Calculations on FrAcSe2 (R-3m) with r2SCAN+rVV10 yield a distance to the convex hull of 0.0 meV atom⁻¹, a D_calc of 6.45 g/cm³ and a formation enthalpy with spin-orbit coupling of -2.062 eV per atom.
With r2SCAN, we obtain for Ca3NbAs3O (Pnma) a distance to the convex hull of 0.0 meV atom⁻¹, an atomisation energy per atom of 4.67 eV per atom and a D_calc of 3.85 g/cm³.